Calculations on Sc4TiVNi6 [C2/m] (on the lattice of Sc4TiVPd6) with DFT (PBEsol) yield an average DOS within approximately ±0.4 eV of the Fermi level of 1.015 states/eV per atom.
Calculations on ZrNbN2 [C2/m] with optB86b-vdW yield an average DOS within approximately ±0.4 eV of the Fermi level of 0.452 states/eV per atom.
Calculations on IrRhPt10 [I4/mmm] with r2SCAN+SOC yield an average DOS within approximately ±0.4 eV of the Fermi level of 1.350 states/eV per atom.
With HSE06 hybrid DFT, we obtain for NbCo [P4/mmm] an average DOS within approximately ±0.4 eV of the Fermi level of 0.801 states/eV per atom and a frequency of the highest optical mode at Γ in the computed cell of 280.9 1/cm.
With DFT (PBEsol), we obtain for Ti2Ir2Rh3Pt [Fmmm] an average DOS within approximately ±0.4 eV of the Fermi level of 0.686 states/eV per atom, a G_H of 170.8 GPa, an E_Hill of 427.2 GPa, a frequency of the highest optical mode at Γ in the computed cell of 261.3 1/cm, an alloy formation enthalpy from the P4/mmm parent compounds TiIrPt2 and TiIrRh2 of -19.82 meV/atom and a ν_H of 0.251.
Calculations on La6InAgZn4 [I4/mmm] (on the lattice of Y6InAgZn4) with r2SCAN+SOC yield an average DOS within approximately ±0.4 eV of the Fermi level of 0.803 states/eV per atom.
With r2SCAN+SOC, we obtain for Hf2AlC [C2/m] an average DOS within approximately ±0.4 eV of the Fermi level of 0.286 states/eV per atom.
Calculations on PtZn2Au [P4/mmm] with r2SCAN+rVV10+SOC yield an average DOS within approximately ±0.4 eV of the Fermi level of 0.281 states/eV per atom.
With DFT (PBEsol), we obtain for ordered Mg0.75Cd0.25PtIn [P-43m] an average DOS within approximately ±0.4 eV of the Fermi level of 0.427 states/eV per atom, a G_H of 17.12 GPa, an E_Hill of 48.43 GPa, a frequency of the highest optical mode at Γ in the computed cell of 240.3 1/cm, an alloy formation enthalpy from the F-43m parent compounds MgPtIn and CdPtIn of -1.932 meV/atom and a ν_H of 0.414.
Calculations on ordered Zr2.5Ti0.5Sn [I4/mmm] with r2SCAN meta-GGA yield an average DOS within approximately ±0.4 eV of the Fermi level of 1.175 states/eV per atom, a frequency of the highest optical mode at Γ in the computed cell of 206.4 1/cm and an alloy formation enthalpy from the Pm-3m parent compounds Ti3Sn and Zr3Sn of 19.65 meV/atom.
With DFT (PBEsol), we obtain for La3EuPo4 [Pm-3m] an average DOS within approximately ±0.4 eV of the Fermi level of 0.832 states/eV per atom, a DOS spin polarization near E_F of 24.76 %, a G_H of 22.11 GPa, an E_Hill of 57.83 GPa, a frequency of the highest optical mode at Γ in the computed cell of 133.2 1/cm and a largest local spin magnetic moment μ_spin of 6.885 μB.
Calculations on Mg2LaYSc2Pt4 [C222] with r2SCAN+SOC yield an average DOS within approximately ±0.4 eV of the Fermi level of 0.630 states/eV per atom and an alloy formation enthalpy from the I-4m2 parent compounds MgLaScPt2 and MgYScPt2 of -0.092 meV/atom.